Relaxed structures from a DFT study of S on Sb's site at the Al core of the 30° Shockley partial in AlSb (F-43m)

They can include metastable forms and reference structures, such as a clean host or a free molecule. Learned potentials proposed many of the starting structures, and made any amorphous part.

The defect in the dipole's cell (Al288SSb287, charge +1), relaxed in r2SCAN:
576
Lattice="23.3494 -21.4254 1.0394 22.1577 21.4254 -0.9375 0 0 17.4789" pbc="T T T"
Sb 13.609 10.26 -0.402
Al 31.295 11.133 -0.33
Al 16.145 11.161 -0.277
Sb 16.166 13.856 -0.261
Sb 18.728 6.69 -0.212
Sb 26.308 6.669 -0.176
Al 21.259 7.564 -0.175
Al 28.822 7.555 -0.234
Sb 21.229 10.239 -0.191
Sb 28.79 10.226 -0.24
Al 23.755 11.122 -0.185
Al 18.718 14.704 -0.166
Al 26.275 14.687 -0.18
Sb 23.87 3.106 -0.089
Al 18.799 4.016 -0.138
Al 26.382 3.998 -0.114
Sb 23.756 13.798 -0.147
Sb 18.789 17.381 -0.07
Sb 26.3 17.363 -0.097
Al 24.005 0.435 0.043
Al 16.574 0.458 0.049
Al 21.328 18.287 -0.045
Sb 14.118 -0.488 0.137
Al 14.143 -3.171 0.3
Al 29.273 -3.115 0.259
Sb 31.907 -7.563 0.425
Sb 34.457 -3.92 0.427
Al 11.686 -6.871 0.5
Al 34.436 -6.622 0.532
Sb 11.713 -4.24 0.508
Sb 9.137 -7.636 0.642
Al 6.646 -3.154 0.772
Al 37.004 -3.062 0.914
Sb 6.694 -0.46 0.932
Al 4.246 0.485 1.043
Sb 44.851 -0.453 1.144
Al 42.344 0.461 1.209
Sb 37.157 -0.397 1.277
Sb 4.607 3.142 1.32
Al 7.176 4.011 1.395
Sb 7.236 6.691 1.496
Al 37.568 4.067 1.604
Sb 37.622 6.73 1.647
Al 9.788 7.547 1.703
Sb 12.439 3.075 1.826
Sb 35.063 3.257 1.816
Al 32.589 7.606 1.801
Sb 32.571 10.268 1.828
Al 12.34 11.17 1.763
Sb 14.909 6.689 1.867
Sb 30.095 6.676 1.939
Sb 17.421 10.266 1.923
Sb 10.434 -0.671 1.999
Al 14.967 4.009 1.953
Al 30.157 4.001 2.007
Sb 22.525 6.673 2.019
Al 17.443 7.583 1.954
Al 25.047 7.557 2.01
Sb 25.012 10.23 1.997
Al 19.96 11.134 1.988
Al 27.531 11.113 1.953
Sb 19.973 13.812 2.023
Sb 27.521 13.785 1.988
Al 22.503 14.701 2.044
Sb 32.733 -0.46 2.133
Sb 20.075 3.119 2.071
Sb 27.654 3.106 2.071
Al 22.598 4 2.084
Sb 22.555 17.378 2.135
Al 25.081 18.282 2.113
Sb 25.313 -0.458 2.22
Al 20.241 0.45 2.247
Al 27.825 0.435 2.18
Sb 17.734 -0.448 2.294
Al 12.82 0.448 2.254
Sb 20.389 -18.293 2.389
Al 22.916 -17.39 2.353
Sb 22.988 -14.715 2.439
Al 22.992 -6.687 2.449
Sb 22.931 -4.014 2.377
Al 17.879 -3.122 2.405
Al 25.453 -3.128 2.383
Al 17.972 -13.806 2.503
Al 25.518 -13.824 2.451
Sb 17.977 -11.137 2.531
Sb 25.544 -11.147 2.483
Al 28.077 -10.262 2.531
Al 20.494 -10.248 2.483
Sb 20.472 -7.575 2.465
Sb 28.07 -7.584 2.502
Sb 15.379 -4.032 2.499
Sb 30.561 -4.014 2.485
Al 33.084 -3.082 2.543
Al 15.422 -6.708 2.55
Al 30.601 -6.691 2.585
Al 10.401 -3.287 2.62
Al 35.041 0.719 2.61
Sb 33.163 -11.18 2.691
Al 12.935 -10.291 2.676
Sb 12.923 -7.628 2.711
Sb 35.712 -7.557 2.745
Al 7.876 -6.761 2.842
Sb 7.887 -4.096 2.906
Al 38.256 -6.694 2.973
Al 8.156 0.455 3.004
Sb 38.317 -4.013 3.064
Al 40.88 -3.141 3.162
Sb 3.058 -0.459 3.228
Al 0.562 0.461 3.284
Sb 41.129 -0.472 3.383
Al 38.639 0.419 3.451
Sb 8.498 3.081 3.564
Sb 38.798 3.107 3.741
Al 11.076 3.911 3.945
Sb 11.072 6.616 3.918
Al 36.369 7.602 3.857
Al 33.86 4.181 4.013
Sb 33.83 6.816 3.998
Al 13.607 7.554 4.03
Sb 13.609 10.251 3.973
Al 31.313 11.128 4.037
Al 28.834 7.565 4.13
Sb 28.799 10.236 4.126
Al 16.147 11.142 4.105
Sb 16.169 13.827 4.132
Sb 16.255 3.117 4.179
Sb 31.422 3.106 4.181
Al 18.789 4.01 4.235
Sb 18.718 6.689 4.158
Sb 26.321 6.67 4.19
Al 21.252 7.564 4.195
Sb 21.226 10.241 4.176
Al 23.754 11.128 4.184
Sb 23.762 13.806 4.218
Al 18.711 14.7 4.213
Al 26.286 14.697 4.188
Al 31.514 0.413 4.342
Sb 23.876 3.108 4.277
Al 26.388 3.996 4.251
Sb 18.768 17.377 4.309
Sb 26.338 17.378 4.268
Al 21.305 18.282 4.334
Sb 21.543 -0.451 4.419
Sb 29.019 -0.463 4.418
Al 24.05 0.439 4.399
Al 16.41 0.452 4.447
Sb 24.156 -18.29 4.534
Al 19.141 -17.392 4.593
Al 26.696 -17.386 4.55
Sb 26.777 -14.711 4.64
Al 21.731 -13.82 4.633
Sb 24.257 -7.58 4.644
Sb 19.153 -4.018 4.586
Sb 26.729 -4.024 4.592
Al 21.663 -3.123 4.554
Al 29.253 -3.124 4.635
Sb 13.88 -0.469 4.563
Sb 19.213 -14.716 4.671
Al 29.317 -13.826 4.71
Sb 21.75 -11.144 4.666
Sb 29.356 -11.143 4.73
Al 16.721 -10.256 4.729
Al 24.274 -10.255 4.664
Sb 16.7 -7.587 4.719
Al 19.211 -6.691 4.653
Al 26.786 -6.698 4.673
Al 14.1 -3.14 4.674
Sb 14.218 -11.168 4.825
Sb 31.913 -7.559 4.793
Sb 34.479 -3.91 4.786
Al 31.896 -10.255 4.85
Al 11.628 -6.701 4.879
Al 34.445 -6.616 4.893
Sb 11.593 -4.003 4.892
Sb 9.133 -7.628 5.011
Al 6.707 -3.159 5.136
Sb 6.957 -0.473 5.242
Al 35.114 0.712 5.228
Al 37.057 -3.097 5.254
Al 4.423 0.454 5.374
Sb 44.808 -0.461 5.553
Al 42.316 0.458 5.624
Sb 37.434 -0.469 5.687
Sb 4.63 3.126 5.679
Al 7.19 4.001 5.744
Sb 7.245 6.684 5.853
Al 37.599 4.08 5.952
Sb 37.631 6.739 6.023
Sb 35.114 3.226 6.133
Al 9.792 7.547 6.065
Al 12.339 11.175 6.131
Sb 12.399 3.049 6.22
Sb 14.896 6.669 6.244
Al 32.584 7.619 6.216
Sb 32.57 10.277 6.218
Al 14.945 3.984 6.333
Al 30.145 4.01 6.345
Sb 30.09 6.683 6.311
Al 17.434 7.569 6.331
Sb 17.42 10.252 6.304
Al 27.531 11.107 6.322
Sb 20.082 3.12 6.436
Sb 27.645 3.107 6.445
Sb 22.528 6.673 6.384
Al 25.05 7.554 6.374
Sb 25.012 10.227 6.363
Al 19.959 11.127 6.359
Sb 19.978 13.805 6.392
Sb 27.515 13.778 6.36
Al 22.507 14.699 6.412
Sb 32.965 -0.391 6.48
Al 22.604 4 6.452
Sb 22.564 17.377 6.496
Al 25.089 18.287 6.469
Sb 17.765 -0.454 6.595
Sb 25.279 -0.461 6.619
Al 20.266 0.45 6.579
Al 27.779 0.436 6.594
Al 22.904 -17.387 6.73
Sb 20.378 -18.293 6.765
Sb 22.985 -14.712 6.811
Al 25.513 -13.814 6.823
Sb 20.47 -7.574 6.843
Al 22.99 -6.688 6.825
Sb 15.382 -4.04 6.84
Sb 22.927 -4.015 6.755
Sb 30.587 -3.991 6.848
Al 17.882 -3.127 6.759
Al 25.447 -3.131 6.759
Al 12.665 0.429 6.805
Al 17.979 -13.802 6.872
Sb 17.979 -11.133 6.907
Sb 25.546 -11.138 6.853
Al 28.08 -10.252 6.904
Al 20.496 -10.247 6.857
Sb 28.08 -7.572 6.872
Al 15.428 -6.714 6.905
Al 33.115 -3.041 6.889
Al 12.94 -10.303 7.012
Sb 12.928 -7.64 7.006
Al 30.615 -6.674 6.95
Sb 33.164 -11.18 7.059
Sb 35.708 -7.552 7.115
Al 7.87 -6.775 7.22
Al 10.374 -3.282 7.193
Sb 7.865 -4.112 7.31
Al 38.254 -6.697 7.355
Sb 38.306 -4.016 7.457
Al 40.867 -3.138 7.545
Sb 3.1 -0.452 7.534
Al 0.598 0.46 7.623
Al 7.997 0.484 7.554
Sb 10.367 -0.664 7.807
Sb 41.065 -0.464 7.811
Al 38.577 0.476 7.944
Sb 8.46 3.113 7.954
Sb 38.783 3.145 8.132
Al 36.369 7.601 8.233
Al 11.054 3.928 8.326
Sb 11.064 6.63 8.291
Sb 13.61 10.259 8.342
Al 33.869 4.038 8.355
Sb 33.861 6.71 8.362
Al 13.603 7.561 8.401
Al 31.297 11.128 8.415
Sb 16.276 3.116 8.546
Sb 31.389 3.137 8.54
Sb 18.728 6.69 8.528
Al 28.825 7.553 8.505
Sb 21.229 10.239 8.546
Sb 28.791 10.224 8.499
Al 16.148 11.149 8.482
Sb 16.174 13.839 8.513
Al 31.622 0.482 8.629
Al 18.8 4.016 8.601
Al 26.386 3.996 8.626
Sb 26.31 6.668 8.563
Al 21.259 7.564 8.563
Al 23.755 11.122 8.552
Sb 23.755 13.798 8.589
Al 18.722 14.698 8.581
Al 26.274 14.687 8.557
Sb 26.299 17.363 8.639
Sb 23.872 3.106 8.651
Sb 18.795 17.375 8.668
Al 21.332 18.285 8.701
Sb 21.496 -0.45 8.803
Sb 29.117 -0.45 8.758
Al 24.01 0.435 8.789
Al 16.573 0.458 8.787
Sb 24.164 -18.29 8.898
Al 26.705 -17.389 8.908
Al 21.648 -3.122 8.925
Sb 14.118 -0.489 8.875
Al 19.142 -17.391 8.973
Sb 19.213 -14.715 9.045
Sb 26.781 -14.712 9.001
Al 21.732 -13.819 9.006
Sb 21.755 -11.143 9.037
Al 24.279 -10.251 9.036
Sb 24.267 -7.576 9.014
Al 19.196 -6.689 9.026
Al 26.796 -6.689 9.042
Sb 19.134 -4.014 8.959
Sb 26.745 -4.013 8.96
Al 14.143 -3.171 9.038
Al 29.273 -3.116 8.998
Al 29.324 -13.835 9.073
Sb 29.358 -11.149 9.097
Al 16.709 -10.258 9.101
Sb 16.682 -7.585 9.093
Sb 14.195 -11.152 9.2
Al 31.897 -10.256 9.218
Sb 31.91 -7.56 9.163
Al 11.686 -6.872 9.237
Sb 11.713 -4.241 9.246
Sb 34.456 -3.906 9.158
Al 34.439 -6.612 9.262
Sb 9.138 -7.64 9.382
Al 6.645 -3.154 9.509
Al 37.018 -3.087 9.633
Sb 6.693 -0.46 9.669
Al 4.245 0.487 9.78
Sb 44.86 -0.457 9.92
Al 42.352 0.451 9.988
Sb 37.232 -0.437 10.115
Sb 4.608 3.144 10.058
Al 7.177 4.014 10.133
Sb 7.238 6.695 10.235
Al 37.578 4.051 10.363
Sb 37.627 6.716 10.402
Al 9.79 7.553 10.443
Al 12.344 11.181 10.503
Sb 12.439 3.075 10.565
Sb 35.076 3.229 10.563
Sb 14.91 6.687 10.608
Al 32.594 7.597 10.555
Sb 32.573 10.261 10.576
Sb 10.434 -0.671 10.733
Al 14.967 4.008 10.693
Sb 30.095 6.677 10.683
Al 17.445 7.575 10.699
Al 25.046 7.556 10.747
Sb 25.012 10.23 10.734
Sb 17.427 10.256 10.674
Al 19.964 11.128 10.73
Al 27.531 11.113 10.691
Sb 27.521 13.784 10.725
Sb 20.075 3.118 10.809
Sb 27.656 3.106 10.816
Al 22.598 4 10.823
Al 30.158 4.003 10.751
Sb 22.525 6.673 10.757
Sb 19.981 13.805 10.765
Al 22.51 14.695 10.785
Sb 32.768 -0.428 10.887
Al 27.836 0.436 10.938
Sb 22.564 17.372 10.875
Al 25.088 18.281 10.853
Sb 25.321 -0.456 10.969
Sb 17.732 -0.449 11.033
Al 12.819 0.447 10.992
Al 20.24 0.449 10.986
Sb 20.388 -18.3 11.137
Al 22.915 -17.391 11.1
Sb 22.932 -4.013 11.117
Al 17.878 -3.122 11.144
Al 25.454 -3.127 11.124
Sb 22.989 -14.716 11.181
Al 17.974 -13.811 11.245
Al 25.519 -13.822 11.192
Sb 25.548 -11.144 11.223
Al 20.494 -10.25 11.224
Sb 20.472 -7.576 11.206
Sb 28.077 -7.577 11.243
Al 22.992 -6.687 11.19
Sb 15.378 -4.033 11.239
Sb 30.573 -4.003 11.226
Sb 17.977 -11.141 11.273
Al 28.081 -10.256 11.272
Al 15.421 -6.708 11.289
Al 30.61 -6.681 11.323
Al 33.094 -3.054 11.274
Al 35.118 0.682 11.342
Sb 33.167 -11.171 11.431
Al 12.935 -10.292 11.412
Sb 12.922 -7.63 11.448
Al 10.4 -3.286 11.357
Sb 35.717 -7.538 11.481
Al 7.875 -6.76 11.58
Sb 7.886 -4.095 11.643
Al 38.257 -6.675 11.737
Al 8.159 0.457 11.739
Sb 38.327 -3.968 11.821
Al 40.906 -3.15 11.905
Sb 3.077 -0.462 11.973
Al 0.587 0.461 12.035
Sb 41.092 -0.479 12.181
Al 38.578 0.361 12.331
Sb 8.5 3.083 12.302
Sb 38.774 3.061 12.526
Al 36.365 7.609 12.594
Al 11.078 3.913 12.683
Sb 11.074 6.619 12.656
Sb 33.839 6.784 12.749
Sb 13.611 10.255 12.711
Al 33.878 4.14 12.765
Al 13.608 7.556 12.769
Al 16.148 11.144 12.848
Al 31.31 11.132 12.776
Sb 16.255 3.115 12.918
Sb 31.424 3.111 12.929
Sb 18.721 6.682 12.899
Sb 26.318 6.672 12.929
Al 21.254 7.561 12.935
Al 28.83 7.567 12.87
Sb 21.23 10.237 12.917
Sb 28.797 10.238 12.866
Al 23.757 11.125 12.923
Sb 16.175 13.834 12.878
Al 26.29 14.695 12.927
Sb 23.875 3.109 13.017
Al 18.79 4.005 12.975
Al 26.385 3.999 12.991
Sb 23.768 13.802 12.959
Al 18.722 14.692 12.954
Sb 26.343 17.375 13.007
Al 24.045 0.439 13.14
Al 31.562 0.424 13.107
Sb 18.784 17.367 13.051
Al 21.321 18.275 13.074
Sb 21.54 -0.452 13.159
Sb 29.059 -0.456 13.173
Al 16.408 0.451 13.185
Sb 24.167 -18.288 13.275
Al 19.134 -17.424 13.344
Al 26.706 -17.38 13.29
Sb 19.152 -4.018 13.325
Sb 26.735 -4.02 13.332
Al 21.662 -3.123 13.293
Sb 13.878 -0.47 13.302
Sb 19.203 -14.739 13.413
Sb 26.784 -14.704 13.38
Al 21.724 -13.831 13.373
Al 29.325 -13.814 13.449
Sb 21.747 -11.152 13.405
Al 24.273 -10.257 13.403
Sb 24.259 -7.58 13.384
Al 19.21 -6.691 13.392
Al 26.789 -6.695 13.412
Al 14.099 -3.14 13.413
Al 29.261 -3.121 13.375
Sb 29.369 -11.128 13.469
Al 16.72 -10.257 13.468
Sb 16.698 -7.587 13.458
Sb 31.937 -7.526 13.532
Sb 34.514 -3.833 13.529
Sb 14.214 -11.162 13.564
Al 31.911 -10.231 13.589
Al 11.626 -6.698 13.615
Al 34.478 -6.574 13.631
Sb 11.591 -4 13.63
Sb 9.132 -7.624 13.749
Al 6.711 -3.158 13.875
Al 37.087 -2.965 13.995
Sb 6.971 -0.474 13.981
Al 35.281 0.635 13.962
Al 4.442 0.456 14.114
Sb 44.825 -0.468 14.296
S 37.451 -0.45 14.386
Al 42.34 0.457 14.368
Sb 4.638 3.128 14.418
Al 7.196 4.005 14.483
Sb 7.25 6.689 14.592
Al 37.592 4.12 14.696
Sb 37.627 6.767 14.764
Al 9.796 7.554 14.803
Sb 35.15 3.16 14.885
Al 32.58 7.621 14.948
Al 12.345 11.183 14.867
Sb 12.399 3.049 14.958
Sb 14.897 6.668 14.982
Sb 17.424 10.248 15.04
Sb 32.568 10.278 14.953
Al 14.945 3.983 15.071
Al 30.141 4.013 15.09
Sb 22.528 6.673 15.125
Sb 30.086 6.685 15.051
Al 17.436 7.565 15.069
Al 25.048 7.555 15.114
Sb 25.012 10.227 15.104
Al 19.962 11.123 15.099
Al 27.53 11.108 15.063
Sb 19.984 13.801 15.134
Sb 27.516 13.778 15.101
Sb 33.065 -0.39 15.233
Sb 20.081 3.118 15.176
Sb 27.642 3.108 15.184
Al 22.602 4 15.191
Al 22.513 14.694 15.152
Sb 22.572 17.372 15.238
Al 25.096 18.285 15.209
Sb 17.762 -0.454 15.334
Al 20.262 0.449 15.318
Al 27.778 0.437 15.33
Sb 25.279 -0.461 15.354
Sb 20.395 -18.297 15.508
Al 22.919 -17.383 15.469
Sb 22.927 -4.015 15.493
Al 17.88 -3.126 15.498
Al 25.447 -3.13 15.497
Al 12.665 0.429 15.546
Sb 22.987 -14.71 15.551
Al 17.983 -13.799 15.61
Al 25.516 -13.811 15.562
Sb 17.98 -11.131 15.646
Sb 25.549 -11.135 15.591
Al 20.496 -10.246 15.595
Al 28.084 -10.248 15.642
Sb 20.47 -7.574 15.582
Sb 28.087 -7.567 15.61
Al 15.427 -6.712 15.644
Al 22.99 -6.688 15.563
Sb 15.38 -4.039 15.579
Sb 30.595 -3.985 15.588
Al 12.935 -10.295 15.748
Sb 12.925 -7.634 15.743
Al 30.623 -6.668 15.691
Al 33.123 -3.041 15.65
Sb 33.169 -11.171 15.797
Sb 35.709 -7.536 15.853
Al 10.375 -3.281 15.934
Al 7.87 -6.772 15.959
Al 38.24 -6.645 16.067
Sb 7.865 -4.11 16.051
Sb 38.298 -3.928 16.188
Al 40.883 -3.134 16.277
Sb 3.119 -0.454 16.269
Al 8.001 0.485 16.297
Al 0.622 0.461 16.354
Sb 41 -0.456 16.5
Sb 10.369 -0.664 16.551
Al 38.49 0.457 16.574
Sb 8.462 3.115 16.693
Sb 38.769 3.125 16.843
Sb 11.065 6.631 17.028
Al 36.357 7.621 16.971
Al 11.055 3.929 17.065
Al 33.872 4.034 17.085
Sb 33.858 6.708 17.086
Al 13.604 7.562 17.137
Sb 16.276 3.116 17.285
Sb 31.392 3.131 17.275
Al 31.638 0.474 17.359
Sb 21.492 -0.45 17.54
Sb 29.123 -0.449 17.482
Sb 24.175 -18.29 17.636
Al 26.714 -17.387 17.647
Al 19.14 -17.402 17.703
Sb 26.784 -14.711 17.739
Al 21.728 -13.824 17.745
Sb 19.134 -4.013 17.697
Sb 26.745 -4.013 17.697
Al 21.647 -3.122 17.664
Sb 19.206 -14.723 17.782
Al 29.326 -13.835 17.812
Sb 21.753 -11.147 17.775
Sb 29.359 -11.15 17.836
Al 16.708 -10.254 17.839
Al 24.278 -10.253 17.774
Sb 16.682 -7.582 17.831
Sb 24.267 -7.577 17.752
Al 19.197 -6.688 17.764
Al 26.796 -6.689 17.78
Sb 14.191 -11.137 17.937
Al 31.897 -10.258 17.959
